First-principles data

According to r²SCAN+rVV10, Mn in place of Ti paired with a vacancy of O at the head-to-tail 90° domain wall on (101) in tetragonal PbTiO3 (charge state 0, defect sites at (0.5, 0.5, 0.5) and (0.5, 0.5, 1) in the non-polar parent cell, 89 Å² of wall per defect) has a shortest bond length of Mn at its most favorable position at the domain wall of 2.03 Å, a Mn Bader charge at the energetically favored wall site of 1.50 e, a magnetic moment of Mn (at its best place at the wall) of 4.36 μB, a shortest Mn bond length in the preferred domain of 2.03 Å, a Mn Bader charge in the more stable domain of 1.50 e and a magnetic moment of Mn (in its preferred domain) of 4.37 μB.